Simulation summary

| Crystal | Case | Functional | Remark | Result |
|---|---|---|---|---|
| Pca2_1 HfO2 (001) slab in vacuum (6 cation layers) | polar axis c, with 1 × (3 O replaced by 2 N) on each face per 26 Å² cell, faces named by its polarization as cut | LDA on r2SCAN+rVV10 geometries | not checked against measurements; the film left that phase as it relaxed, and what it became depends on the search | area-normalized excess energy ΔE/2A (average of both faces, relative to the crystal and free NH3 and H2O at 0 K) 5.159 J m⁻²; total energy referenced to the monoclinic (P21/c) bulk crystal and isolated NH3 and H2O at T = 0 K 1454.8 meV per cation; vacuum level difference between the polar faces (positive minus negative) 1.30 eV |
| Pca2_1 ZrO2 (101) slab in vacuum (8 cation layers) | polar direction c, strained -1.5% along both in-plane directions, no surface passivation, sides designated by the polarization of the bulk-truncated slab | LDA on r2SCAN+rVV10 geometries | not checked against measurements; the film left that phase as it relaxed, and what it became depends on the search | slab excess energy over the equally strained bulk, divided by the combined area of both faces 1.932 J m⁻²; total energy referenced to the zero-strain bulk monoclinic phase (space group P21/c) 578.0 meV per cation; vacuum level difference between the polar faces (positive minus negative) 0.01 eV |
| Pca2_1 Hf0.5Zr0.5O2 (001) slab in vacuum (3 cation layers) | polar axis c, Hf and Zr in alternate planes, 1×2 cell, with 1 × (O²⁻ added on the positive face and O²⁻ taken off on the negative face) per 53 Å² cell, faces named by its polarization as cut | HSE06 on r2SCAN+rVV10 geometries | not checked against measurements; the film left that phase as it relaxed, and what it became depends on the search | slab energy in excess of the bulk crystal divided by the total area of both surfaces 1.313 J m⁻²; energy with respect to the bulk monoclinic (P21/c) phase 789.4 meV per cation; E(film with charges on its faces) − E(bare film), per charge pair -5.562 eV; vacuum level difference between the polar faces (positive minus negative) 0.49 eV |